Simulation summary

At the MACE-MPA-0+D3(BJ) (machine-learned potential) level, Hf2SSe3 [P3m1] (-2% biaxial strain in the (0001) plane) (remark: without LO-TO splitting) shows a highest phonon wavenumber at q = 0 (without LO–TO splitting) of 318 cm^-1. According to PET-OMat-S (machine-learned potential), AuAgSn2 [No. 187] (remark: without LO-TO splitting) has a highest phonon wavenumber at q = 0 (without LO–TO splitting) of 163 cm^-1. According to GGA-PBEsol, L10 NiFe (+2% biaxial strain in the (001) plane) (remark: without LO-TO splitting) has a highest phonon wavenumber at q = 0 (without LO–TO splitting) of 298 cm^-1. According to EAM (force field), TiCo2Ta [No. 123] (remark: not the ground state; without LO-TO splitting) has a highest phonon wavenumber at q = 0 (without LO–TO splitting) of 296 cm^-1. At the GGA-PBEsol level, FeSeS [No. 31] (-1.2% biaxial strain in the (100) plane) (remark: without LO-TO splitting) shows a highest phonon wavenumber at q = 0 (without LO–TO splitting) of 431 cm^-1. At the r²SCAN level, GeSi2 [No. 164] (-2% biaxial strain in the (0001) plane) (remark: without LO-TO splitting) shows a highest phonon wavenumber at q = 0 (without LO–TO splitting) of 511 cm^-1. According to MACE-MPA-0 (machine-learned potential), La2Ag4MgCd [P4/mmm] (remark: without LO-TO splitting) has a highest phonon wavenumber at q = 0 (without LO–TO splitting) of 154 cm^-1. At the GFN1-xTB (tight binding) level, B4P2AsSb [No. 25] (+2% uniaxial strain along [001]) (remark: without LO-TO splitting) shows a highest phonon wavenumber at q = 0 (without LO–TO splitting) of 730 cm^-1.